Simulation summary

ferroelectric orthorhombic HfO2, H at an interstitial site next to Ti at the Hf position (H_i–Ti_Hf), C1 geometry, q = -3
functional: r²SCAN
average distance between the defect H atom and 2 neighboring Hf atoms: 1.953 Å
net spin magnetic moment: 2 μ_B